1. amorphous InGaZnO4 (cooled at 270 K/ps), In atom (bonded to 5 O; to 4 O without the defect; 3.96 Å from the defect) at an O vacancy (charge +2; the missing O was bonded to 1 In and 3 Zn; nearest metals Zn at 1.9 Å, Zn at 2.1 Å, In at 2.6 Å, Zn at 2.9 Å and Ga at 3.3 Å): r²SCAN (remark: such values missed their lab check, which had only other elements; a learned potential made the glass; includes a lasting rearrangement of the glass) ¹¹⁵In C_Q -318 MHz, asymmetry parameter of the nuclear quadrupole interaction 0.79
2. monoclinic ZrO2 (P2_1/c), Ag(Zr), charge -1, atom: O with 1 Ag at 1.96 Å and 2 Zr at 2.04 to 2.20 Å, 2.0 Å from the defect: PBEsol ΔSCF on r²SCAN geometries (remark: such values missed their lab check) O 1s core-level shift relative to the same site in the perfect crystal -0.14 eV, O 1s BE shift referenced to the mean over O sites in the pristine host -0.36 eV
3. antipolar orthorhombic (Pbca) ZrO2 with Cr on 12.5% of the cation sites and compensating vacancies on 3.12% of the O sites, stress-free, one quasi-random Zr28Cr4O62 cell: LDA (remark: not checked against measurements) energy difference from the polar Pca2_1 phase, E − E(Pca2_1) -2.6 meV per formula unit
4. dried amorphous SiO2 surface with strained, exposed Si and a free OH density of 1.4 nm⁻², C atom (in C9H24N3Zr; bonded to 2 H, N and C; C-N 1.47 Å, C-C 1.53 Å) of reacted Zr(NEtMe)4 (split into C9H24N3Zr (on O and Si) and C3H8N (on Si)), coverage 0.69 per nm²: PBEsol ΔSCF on r²SCAN+rVV10 geometries (remark: not checked against measurements; one small patch, and a learned potential made the glass; the surface is metastable, as it has a lower form; other products may be lower) core-level C 1s binding-energy shift (relative to C bonded to 2 H, N and C in gaseous Zr(NEtMe)4) -0.41 eV
5. one Li atom on free-standing monolayer 1H-WSe2 with two neighbouring Se vacancies in the upper face: r²SCAN+rVV10 (remark: this method missed its lab check) binding energy at the global-minimum site with respect to the free atom, positive if bound 2.42 eV, ETS (through-sheet penetration, free atom = 0) 1.53 eV, energy at the most stable site relative to bulk Li -0.80 eV, saddle-point energy for Li permeation through the sheet, relative to bulk Li 3.15 eV, energy of the most strongly bound site measured from the adatom state on the pristine sheet -1.22 eV, energy change from an adatom on the pristine sheet to the transition state for crossing the sheet 2.73 eV
6. F-43m GaAs containing 8.1×10²⁰ cm⁻³ of Si_As defects (3.7% of As sites), periodic array of neutral dopants, at the undoped r2SCAN lattice, site symmetry -43m: r²SCAN (remark: not checked against measurements) average bond length around Si 2.382 Å, distance of Si from the ideal lattice position 0.00 Å, average distance from the original host atom to its nearest neighbors before substitution 2.454 Å
7. GaN(10-10) facet whose top Ga atoms each carry one OH and whose top N atoms each carry one H, etch step *Ga + *NH2 + HF(g) → *Ga-F + NH3(g) (HF turning NH2 into NH3; once the site has reacted with 1 HF), 0.99 nm² cell: r²SCAN+rVV10 (remark: not checked against measurements; a higher saddle may lie on the way; the saddle covers only a later part of the step) Ea (from the adsorbed state) 1.09 eV, transition-state energy relative to the separated reactants 0.30 eV
8. 4H-polytype SiC, (000-1) surface with bilayer steps, remaining dangling bonds terminated by H, reaction SiH3* → SiH2* + H* (decomposition of an adsorbed fragment; the group's H moves to a surface Si atom that is two bonds from its site) at two neighbouring atoms of a step's edge (Si-SiH3 and bare Si), 2.62 nm² cell: r²SCAN+rVV10 (remark: this method missed its lab check on barriers) energy barrier 0.51 eV, activation energy of the reverse reaction 0.60 eV
9. RuO4* dissociation to RuO3* + O* on O/Ru(10-15) with an initial coverage of 8.9 O atoms/nm², 1.35 nm² cell: RPBE//rev-vdW-DF2 (remark: the layer rearranges into a higher form than its reference, and a lower one may exist; the barrier may be too high, as the path starts above the reactants' lowest state; the search may have missed a lower arrangement of the layer; the saddle is mainly another motion than the bond's breaking) Ea from the adsorbed reactant 0.48 eV
10. ZrO2:Al,Ta (6.25 and 6.25 cat%, respectively) in the monoclinic P21/c phase, stress-free, one quasi-random Zr28Al2Ta2O64 cell: r²SCAN+rVV10 mass per unit volume 5.999 g/cm^3, effective frequency of the polar lattice vibrations 347 1/cm
11. gaseous GaCl2(dmae), dmae: 2-dimethylaminoethoxo: PBE0-D3(BJ) Ga-Cl internuclear separation (center-ligand) 2.154 Å, Ga-O internuclear separation (center-ligand) 1.810 Å, Ga-N internuclear separation (center-ligand) 2.077 Å, IAO charge on the central Ga 0.90 e, net atomic charge of the central gallium atom by Bader partitioning 1.74 e
12. bare Al(111) following iodine adsorption, 7.3 × 10¹⁴ cm⁻² I added, 0.83 nm² cell: r²SCAN+rVV10 (remark: a rebuilt layer, which a real surface needn't reach; from a provisional projection) mean ICOHP of the intact Al–Al back bonds before modification, for surface Al bonded to 1 I of the added atoms -1.95 eV, mean ICOHP per intact Al–Al back bond in the modified surface, surface Al carrying 1 added I -1.91 eV
13. zinc-blende Ge0.5Si0.5 (F-43m), Ba(Ge): G₀W₀@r²SCAN + r²SCAN relaxation energies (remark: a charge may not be stable; not converged with the cell's size; not checked against measurements) (-/2-) CTL above the VBM 0.97 eV
14. amorphous In-Zn-O with In:Zn = 1:3, Zn atom (neighbours O at 1.94, 1.95, 1.97 and 2.03 Å; H at 1.85 Å; nearest metal Zn at 2.70 Å; 1.85 Å from the defect) at interstitial H (charge 0; as H on metal; nearest metals Zn at 1.7 Å, Zn at 1.9 Å, In at 2.1 Å, In at 2.7 Å and Zn at 3.1 Å): LAK on r²SCAN geometries (remark: a learned potential made the glass; the structure isn't a minimum in HSE06; this form is never the stable one in HSE06) s-projected atomic spin population (PAW sphere) -0.009 electrons, p-orbital spin population in the atom's PAW sphere -0.010 electrons, d-orbital spin population in the atom's PAW sphere 0.058 electrons
15. unsupported 8-cation-layer HfO2 (011) slab cleaved from the monoclinic P21/c phase, with 2 × (O replaced by 2 F) on each face per 37 Å² cell: r²SCAN on r²SCAN+rVV10 geometries (remark: not checked against measurements) E_surf (mean of both faces, relative to the crystal and free HF and H2O at 0 K) -0.51 J/m2, relative energy ΔE with the bulk m-phase (P21/c) and isolated HF and H2O at 0 K as reference states -147.3 meV per cation, E(products) − E(reactants) per O replaced by 2 F when the clean slab reacts with HF and liberates H2O -2.627 eV, magnitude of the vacuum-level step across the film 0.00 eV
16. removal of one neutral NiPr2 fragment from the free GaH2(NiPr2)⁻ ion to leave GaH2⁻: ωB97M-V//ωB97X-D3(BJ) (remark: not checked against measurements; the ion is at best metastable) 0 K dissociation energy 2.14 eV
17. SiMe4 adsorbed on Si(100)-(2×1), with one F on each dimer atom, coverage 0.85 per nm², intact: r²SCAN+rVV10 slab deformation energy 0.02 eV, deformation energy of the adsorbate 0.01 eV, interaction energy of the strained adsorbate and surface in the distortion/interaction analysis -0.33 eV, E_ads,nl (nonlocal dispersion part of the adsorption energy) -0.24 eV
18. unsupported 2-cation-layer Hf0.5Zr0.5O2 (-111) slab cleaved from the monoclinic P21/c phase, Hf and Zr in alternate planes, with 4 × (O replaced by 2 F) on each face per 44 Å² cell: r²SCAN+rVV10 (remark: not checked against measurements; it may have no barrier to the lower form; only metastable) absolute in-plane polar displacement of the cations with respect to the anions at mid-film 0.020 Å, size of the out-of-plane polar shift between the cation and anion sublattices in the middle of the film 0.037 Å
19. BF2* → BF* + F* on Ir(211): rev-vdW-DF2 (remark: not checked against measurements) reaction energy at infinite separation of the adsorbed species 0.06 eV
20. bare W(110) vs. amorphous Si3N4 (4.3 nm⁻² NH2, 4.3 nm⁻² NH), initial uptake of Mo(CO)6 after the inhibitor isopropanol (100 Pa; a layer with a one-molecule gap in each cell wherever it stays), precursor at 10 Pa: transition-state theory on r²SCAN+rVV10 (no better than guessing on published processes) (remark: this method missed its lab check on sticking probabilities; first steps on ideal surfaces, not a film's selectivity; one patch of a glass that a learned potential made; the slab has a lower form; this approach missed its lab check on selectivity; uptake on Si3N4 is rough; uptake on W(110) is rough) decadic logarithm of the uptake rate ratio r(W(110))/r(Si3N4) at 150 °C 2.1, decadic logarithm of the uptake rate ratio r(W(110))/r(Si3N4) at 250 °C 1.3, decadic logarithm of the uptake rate ratio r(W(110))/r(Si3N4) at 350 °C 0.8
21. amorphous In-Ga-Zn oxide (In:Ga:Zn = 3:1:2), O atom (neighbours Ga at 1.82 Å (which has 4 O), Ga at 1.85 Å (4 O), In at 2.17 Å (5 O)), defect-free, quenched sample 5: r²SCAN ΔSCF (remark: not checked against measurements; a learned potential made the glass) ΔEB(O 1s) with respect to the pristine-film O average 0.86 eV
22. adsorbate-free Ge(001)-(2×1), reaction Ga (adatom) + Ge (top layer) → Ga (top layer) + Ge (adatom) (incorporation of an adatom), 2.56 nm² cell: RPBE//r²SCAN+rVV10 (remark: not checked against measurements) reaction energy for incorporation (negative = exothermic) 0.09 eV
23. amorphous SiBCN containing 8 atomic percent hydrogen (modeled as Si28B24N54C8H10), reaction Si-N + H2 → Si-H + H-N of one molecule with one Si-N bond, at one 1.77 Å bond picked as typical, with the attacked Si bonded to 4 N, and the leaving N to 1 B and 2 Si at angles of 110° and 130° to the bond, in the product: r²SCAN+rVV10 (remark: the glass is a bond-switching model; other bonds change too; the attacked bond doesn't fully break) separation between the Si under attack and the departing N 2.04 Å, r(Si_attacked–H_mol) for the molecule's attacking atom 1.60 Å, H–H separation between the attacking and transferring atoms of the molecule 3.05 Å, interatomic distance between the departing N and the migrating H 1.03 Å
24. wurtzite AlN with 16.7% Zn and 16.7% Ti on the cation sublattice, stress-free, one quasi-random Al32Zn8Ti8N48 cell, lowest unconstrained path found for polarization reversal in 48 formula units: r²SCAN+rVV10 transition-state cell volume normalized per cation site 22.13 Å3, c/a ratio in the transition-state geometry 1.586, calculated VBM–CBM gap (at the transition state) 1.08 eV
25. Al(N(CH3)2)2I adsorbed on Al-terminated γ-TiAl(110): r²SCAN+rVV10//rev-vdW-DF2 (remark: the same calculation in rev-vdW-DF2 missed its lab check; the slab's lower magnetic state isn't used) E_ads (negative if bound) -3.10 eV, formation energy referenced to solid Al and gas-phase CH4, NH3, HI and H2 -0.36 eV
26. Nb2N (P-31m), vacancy-assisted Ru migration, on Nb's site, paired with a vacancy of Nb: PBEsol on r²SCAN geometries (remark: the same calculation in r2SCAN missed its lab check; a structure wasn't relaxed in its final electronic state) Q at fixed vacancy concentration 2.67 eV
27. the reaction Al(CH3CH(CH2)CH3)F2* → AlF2* + CH3CH(CH2)CH3* on Al/Ni-terminated NiAl(110): optB88-vdW//rev-vdW-DF2 (remark: this method puts whole depositions too far uphill) reaction energy at infinite separation of the adsorbed species 0.78 eV
28. non-crystalline In–Ga–Zn oxide with [In]:[Ga]:[Zn] = 1:3:2, O atom (bonded to 2 Ga and 1 Zn; 3.87 Å from the defect) at interstitial H (charge +1; as a hydroxyl; nearest metals Zn at 2.2 Å, Zn at 2.4 Å, Ga at 2.4 Å, Zn at 2.5 Å and Zn at 2.5 Å): r²SCAN (remark: not checked against measurements; a learned potential made the glass; without the cell's charged background, about 0.2 eV higher per unit of positive charge; with the core hole its sign may differ) ΔEB(O 1s, initial state) with respect to the pristine-film O average 0.40 eV, O 1s BE shift (initial state only, same atom, defective minus pristine) 0.50 eV
29. amorphous In-Ga-Zn oxide (In:Ga:Zn = 4:2:3), O atom (bonded to 1 In, 1 Ga and 1 Zn; 2.63 Å from the defect) at an O vacancy holding one H (charge +1; as H on metal; the missing O was bonded to 3 In; nearest metals In at 2.0 Å, In at 2.2 Å, In at 2.2 Å, Ga at 3.0 Å and Zn at 3.1 Å): LAK on r²SCAN geometries (remark: such values missed their lab check; a learned potential made the glass; the sign means little, as η is near 1) ¹⁷O C_Q -5.13 MHz
30. perovskite CaTiO3 with 2 La for Ca and 1 Ca vacancy in 8 formula units, lowest arrangement found, stress-free, space group Pmm2, pseudocubic axes a ≤ b ≤ c: r²SCAN+rVV10 (remark: this method missed its lab check; the perovskite cell's tilts and polarity may come from its cation order; the cell is polar, so this may be a frozen ferroelectric's response) ω_soft (E ∥ a) 64 1/cm, soft-mode frequency along the b axis 117 1/cm, soft-mode frequency along the c axis 84 1/cm, soft-mode fraction of the ionic dielectric constant along a 0.61, soft-mode share of the b-axis lattice permittivity 0.31, c-axis soft-mode contribution normalized to the c-axis ionic dielectric constant 0.37
31. reaction SiH2N(C(CH3)(NCH3))(CH3)* → SiHN(C(CH3)(NCH3))(CH3)* + H* on Sc/Si-terminated ScSi(010) (axes c < a < b): r²SCAN+rVV10//rev-vdW-DF2 (remark: the same calculation in rev-vdW-DF2 missed its lab check; the program warned about an electronic state; no saddle, as the path falls straight to the products) energy barrier of the proposed pathway from the adsorbed reactant 0.50 eV
32. dissociative attachment process e + POF → O⁻ + PF in the gas phase: r²SCAN-D4//ωB97X-D3(BJ) (remark: not checked against measurements) thermodynamic threshold (T = 0 K) 5.42 eV